Computed values

Within the learned potential PET-MAD, at its own relaxed structure and not DFT's, Ba3Bi5O12 in P1 is found to have a MLIP equilibrium volume V0 of 16.87 Å³ per atom, a formation energy after relaxation with a machine-learned potential only of -1.785 eV/atom and a MLIP E_hull (MLIP-relaxed structure) of 45 meV/atom.